Fe3AlB (Pm-3m)
functional: GGA-PBE
volume: 11 Å³ per atom

alumina (R-3), uniaxial [0001] strain of +2%, laterally clamped
functional: PBE+D3(BJ)
static dielectric constant: 10
measured: unstrained Al2O3 (phase not stated): static permittivity = 9.6 (ceramic, at 60 Hz)

InGa5N6 (P31m)
functional: HSE06@PBE
calculated band gap: 2.6 eV

ZrPtSe2Te2 (P2/m)
functional: PBE+D3(BJ)
lattice constant a: 6.077 Å
lattice constant b: 3.796 Å
lattice constant c: 6.716 Å
density: 7.906 g/cm³
mean distance to the nearest neighbour: 2.656 Å
β of the conventional cell: 108.5 °